Calculated properties

According to DFT (PBE), the (110) surface of B2 CoAl (Pm-3m) (10.0 Å film) has an average DOS within approximately ±0.2 eV of the Fermi level of 0.617 states/eV per atom.

At the DFT (PBEsol) level, the (101) surface of Na2Au (I4/mcm) (8.7 Å film) (remark: doubtful) shows an average DOS within approximately ±0.2 eV of the Fermi level of 0.322 states/eV per atom.

According to DFT (r2SCAN), a (100)-oriented surface of Y2Pd2Pb (P4/mbm) (7.7 Å film) (remark: doubtful) has an average DOS within approximately ±0.2 eV of the Fermi level of 0.616 states/eV per atom.

At the DFT (PBE) level, the (010) surface of TiSi (Cmmm) (12.6 Å film) shows an average DOS within approximately ±0.2 eV of the Fermi level of 0.691 states/eV per atom.

At the PBE+D3(BJ) level, a 2D sheet of BaZrTe6 (Amm2) (2 layers) shows an average DOS within approximately ±0.2 eV of the Fermi level of 0.393 states/eV per atom.

According to PBE+D3(BJ), a 2D sheet of ordered Ta0.5Nb0.5OS (Cm) (1 layer) has an average DOS within approximately ±0.2 eV of the Fermi level of 0.385 states/eV per atom.

According to DFT (LDA), Si2CGe (R3m) has an average DOS within approximately ±0.2 eV of the Fermi level of 0.236 states/eV per atom and a Fermi velocity averaged over the Fermi surface of 8.210 10⁵ m/s.

According to DFT (LDA), a (111) film of Ag3In (about 10 Å thick) has an average DOS within approximately ±0.2 eV of the Fermi level of 0.420 states/eV per atom.

According to DFT (PBEsol), a (100)-oriented surface of TiWNi4 (C2/m) (3.9 Å film) has an average DOS within approximately ±0.2 eV of the Fermi level of 1.392 states/eV per atom.

According to DFT (PBE), a (110)-oriented surface of TaNbWC3 (I4mm) (4.4 Å film) has an average DOS within approximately ±0.2 eV of the Fermi level of 0.412 states/eV per atom.

At the DFT (PBE) level, the (110) surface of Li2AgSn (Fm-3m) (8.9 Å film) (remark: doubtful) shows an average DOS within approximately ±0.2 eV of the Fermi level of 0.344 states/eV per atom.

At the DFT (r2SCAN) level, a (110)-oriented surface of SrPd2BiP (I4mm) (6.6 Å film) shows an average DOS within approximately ±0.2 eV of the Fermi level of 0.372 states/eV per atom.

At the DFT (PBEsol) level, NiIrGe (P4/nmm) shows an average DOS within approximately ±0.2 eV of the Fermi level of 0.889 states/eV per atom.

According to DFT (PBE), a (110)-oriented surface of rock-salt zirconium nitride (Fm-3m) (9.7 Å film) has an average DOS within approximately ±0.2 eV of the Fermi level of 0.352 states/eV per atom.

According to DFT (r2SCAN), a (110)-oriented surface of AgPdAl2 (Fm-3m) (11.1 Å film) has an average DOS within approximately ±0.2 eV of the Fermi level of 0.267 states/eV per atom.

According to PW91, the (001) surface of rock-salt NbC (Fm-3m) (11.2 Å film) has an average DOS within approximately ±0.2 eV of the Fermi level of 0.368 states/eV per atom.

At the DFT (PBE) level, L12 NbIr3 shows an average DOS within approximately ±0.2 eV of the Fermi level of 0.402 states/eV per atom and a Fermi velocity averaged over the Fermi surface of 6.017 10⁵ m/s.

According to DFT (PBEsol), ordered Mg0.5Hg0.5S (P4/mmm) has an average DOS within approximately ±0.2 eV of the Fermi level of 0.228 states/eV per atom and a Fermi velocity averaged over the Fermi surface of 5.450 10⁵ m/s.

At the DFT (PBE) level, TiNbAlC (P-6m2) shows an average DOS within approximately ±0.2 eV of the Fermi level of 0.359 states/eV per atom, a polycrystalline shear modulus in the Voigt-Reuss-Hill approximation of 115.3 GPa, a polycrystalline Young's modulus (Hill) of 279.3 GPa, a C11 of 316.2 GPa, a C12 of 87.94 GPa and a C13 of 90.65 GPa.

According to DFT (PBEsol), a (010)-oriented surface of In3Sn (Cm) (8.3 Å film) has an average DOS within approximately ±0.2 eV of the Fermi level of 0.270 states/eV per atom.

According to r²SCAN+D3(BJ)-ATM, MoN (P63/mmc) has an average DOS within approximately ±0.2 eV of the Fermi level of 0.359 states/eV per atom.

According to RPBE, LaO (lanthanum monoxide) (Fm-3m) has an average DOS within approximately ±0.2 eV of the Fermi level of 0.486 states/eV per atom and a Fermi velocity averaged over the Fermi surface of 7.205 10⁵ m/s.

According to DFT (PBE), CdSn2Te3 (P-3m1) (remark: doubtful) has an average DOS within approximately ±0.2 eV of the Fermi level of 0.087 states/eV per atom.

According to DFT (PBE), the (11-20) surface of Mo2N (R-3m) (4.4 Å film) has an average DOS within approximately ±0.2 eV of the Fermi level of 0.790 states/eV per atom.

According to DFT (PBE), a (11-20)-oriented surface of Bi3Se2S (P-3m1) (4.5 Å film) (remark: doubtful) has an average DOS within approximately ±0.2 eV of the Fermi level of 0.172 states/eV per atom.

According to DFT (PBEsol), a (11-20)-oriented surface of VWCN (R3m) (9.1 Å film) has an average DOS within approximately ±0.2 eV of the Fermi level of 0.606 states/eV per atom.

At the DFT (LDA) level, Ge2SiC (Pmn2_1) shows an average DOS within approximately ±0.2 eV of the Fermi level of 0.241 states/eV per atom.

At the DFT (LDA) level, MnNiO2 (P4/mmm) (remark: not the ground state) shows an average DOS within approximately ±0.2 eV of the Fermi level of 0.735 states/eV per atom, a Fermi velocity averaged over the Fermi surface of 3.639 10⁵ m/s, a spin polarization near the Fermi level of 3.01 % and a largest atomic spin magnetic moment of 4.056 μ_B.

At the DFT (r2SCAN) level, a (10-10)-oriented surface of Sn2CGe (P6_3mc) (16.9 Å film) shows an average DOS within approximately ±0.2 eV of the Fermi level of 0.368 states/eV per atom.

According to DFT (LDA), a 2D sheet of HfSTe (P3m1) (1 layer) has an average DOS within approximately ±0.2 eV of the Fermi level of 0.235 states/eV per atom.

According to DFT (PBEsol), a (001) slab of ScS (scandium monosulfide) (about 8 Å thick, with Y for the outermost Sc) (remark: doubtful) has an average DOS within approximately ±0.2 eV of the Fermi level of 0.321 states/eV per atom.

According to WC, TiAl2 (Cmmm) has an average DOS within approximately ±0.2 eV of the Fermi level of 0.440 states/eV per atom.